Simulation summary

| Crystal | Symmetry | Case | Functional | Remark | Result |
|---|---|---|---|---|---|
| TiCrS4 | P2/m | sheet, 1 layer | rev-vdW-DF2 | - | density of states within about 0.2 eV of the Fermi energy 0.313 states/eV per atom; spin polarisation in the vicinity of the Fermi level 72.89 %; largest local spin magnetic moment μ_spin 2.174 μB |
| (001) rock-salt LaTe surface | Fm-3m, cubic | 16.2 Å thick film | RPBE | - | density of states within about 0.2 eV of the Fermi energy 0.571 states/eV per atom |
| PtSn | - | (10-10) film, about 7 Å thick, with In for the outermost Sn | DFT (r2SCAN) | - | density of states within about 0.2 eV of the Fermi energy 0.375 states/eV per atom |
| (10-10) δ′-NbN surface | P63/mmc, hexagonal | 5.2 Å thick film | rev-vdW-DF2 | - | density of states within about 0.2 eV of the Fermi energy 0.800 states/eV per atom |
| (10-10) trigonal Li5In4 surface | P-3m1, trigonal | 8.2 Å thick film | DFT-PBEsol | doubtful: the cells may differ in a second way, such as a distortion that only some of them made, so their differences needn't come from the stated change | density of states within about 0.2 eV of the Fermi energy 0.328 states/eV per atom |
| CaSi | - | film, in (001) orientation,, ~10 Å thick, outermost Ca replaced by Sr | DFT-PBE | doubtful | density of states within about 0.2 eV of the Fermi energy 0.230 states/eV per atom |
| (101) tetragonal NbNiSi surface | P42/mmc, tetragonal | 9.9 Å thick film | AM05 | - | density of states within about 0.2 eV of the Fermi energy 0.941 states/eV per atom |
| hexagonal NbSe2 | P63/mmc, hexagonal | 2D sheet, 1 layer thick | LDA (VWN) | - | density of states within about 0.2 eV of the Fermi energy 0.891 states/eV per atom |
| (110) TiN surface | - | 7.4 Å thick film | vdW-DF | - | density of states within about 0.2 eV of the Fermi energy 0.516 states/eV per atom |
| Zr | - | film, in (11-20) orientation,, thickness t ≈ 8 Å | DFT (LDA) | - | density of states within about 0.2 eV of the Fermi energy 1.253 states/eV per atom |
| ZrSnSe4 | P2/m | sheet, 1 layer | PBE+D3(BJ) | - | density of states within about 0.2 eV of the Fermi energy 0.217 states/eV per atom |
| (100) tetragonal CsAgF3 surface | I4/mcm, tetragonal | 12.6 Å thick film | DFT-PBEsol | - | density of states within about 0.2 eV of the Fermi energy 0.218 states/eV per atom |